Computed values

According to r2SCAN, an α-In2Se3-type monolayer of In2S2Se (S-In-S-In-Se from the bottom) (the polar form is the one with its fourfold metal below, in the reversed form with its fourfold metal above, on the polar form's lattice) (remark: not checked against measurements) has an energy relative to the polar form of -1.00 meV per 5-atom cell and an electrostatic potential step (vacuum above minus below) of 1.703 V.
At the r2SCAN+rVV10//rev-vdW-DF2 level, Si3H8_ad → SiH3SiH2_ad + SiH3_ad on I-precovered Mo3Si(110) (Si-term., 5.9 I_ad/nm²) (slab cell with a surface area of 1.35 nm²) (remark: the same calculation in rev-vdW-DF2 missed its lab check on clean surfaces' barriers; an adsorbed state may be short-lived; the layer rearranges into a higher form than its reference, and a lower one may exist; no saddle, and the path may rise further) shows an energy of the proposed path's top above the separately adsorbed products of 1.23 eV.